DFT results

r2SCAN predicts that an O vacancy with added 2 H near the interface of amorphous Al2O3 on β-Ga2O3(-201) (0.7 Å into the amorphous Al2O3 from interface 2) (remark: one site in one model; a lower structure may be missing; the passivant doesn't stay bonded at the defect; its depth differs with its charge; not checked against measurements) has a binding energy (positive if bound) relative to 2 free H atoms (Fermi level at the VBM of β-Ga2O3) of 8.95 eV and a binding energy (positive if bound) relative to 2 free H atoms (Fermi level at mid-gap of β-Ga2O3) of 5.93 eV.

r2SCAN predicts that O vacancy with 2 added H atoms near the amorphous HfO2/amorphous SiO2 interface (2.7 Å deep in a-HfO2, measured from interface 1) (remark: one site in one model; includes a wider rearrangement of the stack; a lower structure may be missing; not checked against measurements) has a binding energy (positive if bound) relative to 2 free H atoms (charge +2 before and after) of 4.97 eV and a binding energy (positive if bound) relative to 2 free H atoms (Fermi level at mid-gap of amorphous HfO2) of 4.97 eV.

HISS predicts that an O vacancy with added 2 H near the interface of Si4O5N2 on Si(001) (0.6 Å into the amorphous Si4O5N2 from interface 1) (remark: one site in one model; not checked against measurements) has a binding energy (positive if bound) relative to 2 free H atoms (charge +2 before and after) of 4.82 eV, a binding energy (positive if bound) relative to 2 free H atoms (charge +1 before and after) of 5.01 eV, a binding energy (positive if bound) relative to 2 free H atoms (charge 0 before and after) of 6.64 eV, a binding energy (positive if bound) relative to 2 free H atoms (Fermi level at the VBM of Si) of 6.64 eV, a binding energy (positive if bound) relative to 2 free H atoms (Fermi level at mid-gap of Si) of 6.64 eV and a binding energy (positive if bound) relative to 2 free H atoms (Fermi level at the CBM of Si) of 6.64 eV.